Sr2Au4Ge3Sb in C222, La substituting for Sr, 1 in 6 | HSE | ΔE_sub -0.80 eV